Crystal & Symmetry & Case & Functional & Ionization potential (IP) [eV] \\
\hline
Y$_{2}$CoMnO$_{6}$(010) & P2$_{1}$/c, no. 14 & 5.6-Å-thick slab & DFT-r2SCAN & 5.3 \\
In2AsBi & I-42d & (110) surface, 9.2 Å film & DFT-r2SCAN & 4.7 \\
CdO(0001) & P6$_{3}$/mmc, no. 194 & 11.8-Å-thick slab & TASK & 4.9 \\
Rb$_{2}$TeO$_{2}$F$_{4}$(101) & I4/m, no. 87 & 15.3-Å-thick slab & DFT-HSE06 & 7.6 \\